r2SCAN (VASP) predicts that As substituting for In at the (111) coherent twin boundary in InP (F4̄3m) (rotational twin, defect charge q = 0) has a relaxation volume (far from the fault) of -0.4 Å³.
HSE06 gives a Mo dopant on a Zn site in wurtzite ZnO (global-minimum configuration found for each charge state) (remark: not checked against measurements) a relaxation volume (charge +2, Fermi level at the valence band top) of 11.7 Å³, a relaxation volume (charge +2, Fermi level at the conduction band bottom) of 16.9 Å³, a slope of the formation energy with tensile biaxial strain in the (001) plane (charge +2, Fermi level at the valence band top) of -190 meV/% and a slope of the formation energy with tensile strain under uniaxial stress along [100] (charge +2, Fermi level at the valence band top) of -54 meV/%.
r²SCAN gives a H interstitial next to a H interstitial in 2H-AlN (global-minimum configuration found for each charge state) (remark: the pair may not be bound; not checked against measurements) a relaxation volume (charge +2, Fermi level at the valence band top) of 9.5 Å³, a relaxation volume (charge +2, Fermi level at the conduction band bottom) of 23.0 Å³, a slope of the formation energy with tensile biaxial strain in the (001) plane (charge +2, Fermi level at the valence band top) of 13 meV/%, a slope of the formation energy with tensile strain under uniaxial stress along [100] (charge +2, Fermi level at the valence band top, minimum over orientations) of -13 meV/% and a slope of the formation energy with tensile strain under uniaxial stress along [100] (charge +2, Fermi level at the valence band top, maximum over orientations) of 13 meV/%.
HSE06 predicts that interstitial La in zinc-blende GaAs (F-43m) (in the lowest form on its migration path) (remark: the same calculation in r2SCAN missed its lab check) has a relaxation volume (charge +3, Fermi level at the valence band top) of 47.5 Å³ and a relaxation volume (charge +3, Fermi level at the conduction band bottom) of 103.8 Å³.
DD-r2SCAN predicts that Zn on Ga's site in β-Ga2O3 (C2/m) (in its lowest form at each charge) (remark: not checked against measurements) has a relaxation volume (charge -1, Fermi level at the valence band top) of 4.0 Å³, a relaxation volume (charge -1, Fermi level at the conduction band bottom) of -3.2 Å³, a slope of the formation energy with tensile biaxial strain in the (001) plane (charge -1, Fermi level at the valence band top) of -83 meV/% and a slope of the formation energy with tensile strain under uniaxial stress along [100] (charge -1, Fermi level at the valence band top) of -17 meV/%.
HSE06 predicts that Lu on Hf's site in HfO2 (Pca21) (in its lowest form at each charge) (remark: not checked against measurements) has a relaxation volume (charge -1, Fermi level at the valence band top) of 5.4 Å³, a relaxation volume (charge -1, Fermi level at the conduction band bottom) of 4.0 Å³, a slope of the formation energy with tensile biaxial strain in the (001) plane (charge -1, Fermi level at the valence band top) of -96 meV/% and a slope of the formation energy with tensile strain under uniaxial stress along [100] (charge -1, Fermi level at the valence band top) of -6 meV/%.
HSE06 predicts that Al on In's site in bixbyite In2O3 (Ia-3) (in its lowest form at each charge) (remark: not checked against measurements) has a relaxation volume (charge +1, Fermi level at the valence band top) of -10.0 Å³ and a relaxation volume (charge +1, Fermi level at the conduction band bottom) of -4.1 Å³.
HSE06 predicts that a Ta interstitial in diamond cubic Si (Fd3̄m) (global-minimum configuration found for each charge state) (remark: the spin is unsure) has a relaxation volume (charge +1, Fermi level at the valence band top) of 8.9 Å³, a relaxation volume (charge +1, Fermi level at the conduction band bottom) of 6.1 Å³, a slope of the formation energy with tensile biaxial strain in the (001) plane (charge +1, Fermi level at the valence band top) of -68 meV/% and a slope of the formation energy with tensile strain under uniaxial stress along [110] (charge +1, Fermi level at the valence band top) of -32 meV/%.
DD-r2SCAN predicts that C on Al's site next to interstitial O in α-Al2O3 (R-3c) (in its lowest form at each charge) (remark: not checked against measurements) has a relaxation volume (charge -3, Fermi level at the valence band top) of 22.4 Å³, a relaxation volume (charge -3, Fermi level at the conduction band bottom) of -1.8 Å³, a slope of the formation energy with tensile biaxial strain in the (001) plane (charge -3, Fermi level at the valence band top) of -792 meV/%, a slope of the formation energy with tensile strain under uniaxial stress along [100] (charge -3, Fermi level at the valence band top, minimum over orientations) of -333 meV/% and a slope of the formation energy with tensile strain under uniaxial stress along [100] (charge -3, Fermi level at the valence band top, maximum over orientations) of -199 meV/%.
r²SCAN gives H bound to the Al vacancy in Al₂Pt (Fm3̄m) (1 Pt and 1 Al around the hydrogen atom) (remark: rough, from a coarse k-mesh) a relaxation volume of -3.5 Å³.
DD-r2SCAN predicts that an As dopant on a Si site next to a Si vacancy defect in 4H-SiC (P6₃mc) (at the lowest point of the migration energy curve) (remark: a rival form or path lies close; not checked against measurements) has a relaxation volume (charge -2, Fermi level at the valence band top) of 5.8 Å³ and a relaxation volume (charge -2, Fermi level at the conduction band bottom) of 4.8 Å³.
PBEsol predicts that the Ti–vacancy pair in Cu (Fm3̄m) (at the lowest point of the migration energy curve) (remark: a rival form or path lies close; this method missed its lab check) has a relaxation volume of 0.2 Å³.
r²SCAN predicts that interstitial B in CuAl2 (I4/mcm) has a relaxation volume (192-site supercell) of 8.4 Å³ and a distance from the defect atom to the nearest Al atom of 2.01 Å.
PBEsol predicts that a F interstitial in tetragonal rutile SnO₂ (at the lowest point of the migration energy curve) (remark: a rival form or path lies close; not checked against measurements) has a relaxation volume (charge +1, Fermi level at the valence band top) of 6.4 Å³ and a relaxation volume (charge +1, Fermi level at the conduction band bottom) of 15.0 Å³.
PBEsol predicts that a K interstitial in ordered Hf₀.₅Zr₀.₅O₂ (Pc) (chemically ordered alloy, most stable configuration on the diffusion path) (remark: a rival form or path lies close; not checked against measurements) has a relaxation volume (charge +1, Fermi level at the valence band top) of 17.6 Å³ and a relaxation volume (charge +1, Fermi level at the conduction band bottom) of 19.9 Å³.
HSE06 predicts that an As dopant on a N site in β-Si₃N₄ (P6₃/m) (global-minimum configuration found for each charge state) (remark: not checked against measurements) has a relaxation volume (charge +2, Fermi level at the valence band top) of 15.1 Å³, a relaxation volume (charge +2, Fermi level at the conduction band bottom) of 19.6 Å³, a slope of the formation energy with tensile biaxial strain in the (001) plane (charge +2, Fermi level at the valence band top) of -677 meV/% and a slope of the formation energy with tensile strain under uniaxial stress along [100] (charge +2, Fermi level at the valence band top) of -195 meV/%.
RPBE gives Si on Ta's site next to a vacancy of Ta in θ-TaN (P-6m2) (in the lowest form on its migration path) (remark: not checked against measurements) a relaxation volume of -4.6 Å³, a local moment on the solute of 0.0 μB and a change in the total moment from the defect of 0.0 μB.
r²SCAN gives a Ru dopant on an Al site in Al₃Ni₂ (P3̄m1) (Al sublattice, 2d sites) a relaxation volume (180-site supercell) of -0.1 Å³, a distance from the defect atom to the nearest Ni atom of 2.46 Å and a Bader charge of the Ru defect atom of -1.01 e.
r²SCAN gives a W dopant on an In site next to a Zn-on-Ga antisite in ZnGaInO₄ (P2/m) (cation-ordered cell, minimum-energy defect configuration for every charge state) (remark: not checked against measurements) a relaxation volume (charge +1, Fermi level at the valence band top) of 3.3 Å³ and a relaxation volume (charge +1, Fermi level at the conduction band bottom) of 6.5 Å³.
r²SCAN gives a P dopant on a N site next to a F interstitial in wurtzite GaN (P6₃mc) (global-minimum configuration found for each charge state) (remark: not checked against measurements) a relaxation volume (charge -1, Fermi level at the valence band top) of 22.4 Å³, a relaxation volume (charge -1, Fermi level at the conduction band bottom) of 16.6 Å³, a slope of the formation energy with tensile biaxial strain in the (001) plane (charge -1, Fermi level at the valence band top) of -374 meV/%, a slope of the formation energy with tensile strain under uniaxial stress along [100] (charge -1, Fermi level at the valence band top, minimum over orientations) of -133 meV/% and a slope of the formation energy with tensile strain under uniaxial stress along [100] (charge -1, Fermi level at the valence band top, maximum over orientations) of -112 meV/%.
DD-r2SCAN gives a Si dopant on a Zr site next to a F interstitial in m-ZrO₂ (global-minimum configuration found for each charge state) (remark: not checked against measurements) a relaxation volume (charge -1, Fermi level at the valence band top) of 18.1 Å³, a relaxation volume (charge -1, Fermi level at the conduction band bottom) of 17.7 Å³, a slope of the formation energy with tensile biaxial strain in the (001) plane (charge -1, Fermi level at the valence band top) of -133 meV/% and a slope of the formation energy with tensile strain under uniaxial stress along [100] (charge -1, Fermi level at the valence band top) of -139 meV/%.
HSE06 gives As on Si's site next to F on O's site in alpha-quartz SiO2 (P3221) (in its lowest form at each charge) (remark: the pair may not be bound; not checked against measurements) a relaxation volume (charge +2, Fermi level at the valence band top) of -21.2 Å³, a relaxation volume (charge +2, Fermi level at the conduction band bottom) of 12.5 Å³, a slope of the formation energy with tensile biaxial strain in the (001) plane (charge +2, Fermi level at the valence band top) of 85 meV/%, a slope of the formation energy with tensile strain under uniaxial stress along [100] (charge +2, Fermi level at the valence band top, minimum over orientations) of -7 meV/% and a slope of the formation energy with tensile strain under uniaxial stress along [100] (charge +2, Fermi level at the valence band top, maximum over orientations) of 89 meV/%.
r²SCAN gives a Sb dopant on a Sc site in L12 ScAl₃ (remark: not checked against measurements) a relaxation volume of 10.3 Å³, a slope of the formation energy with tensile biaxial strain in the (001) plane of -96 meV/% and a slope of the formation energy with tensile strain under uniaxial stress along [100] of -40 meV/%.
r²SCAN predicts that Nb at a substitutional site in cubic diamond (C) (global-minimum configuration found for each charge state) has a relaxation volume (charge +1, Fermi level at the valence band top) of 14.9 Å³, a relaxation volume (charge +1, Fermi level at the conduction band bottom) of 15.7 Å³, a slope of the formation energy with tensile biaxial strain in the (001) plane (charge +1, Fermi level at the valence band top) of -750 meV/%, a slope of the formation energy with tensile strain under uniaxial stress along [110] (charge +1, Fermi level at the valence band top, minimum over orientations) of -485 meV/% and a slope of the formation energy with tensile strain under uniaxial stress along [110] (charge +1, Fermi level at the valence band top, maximum over orientations) of -255 meV/%.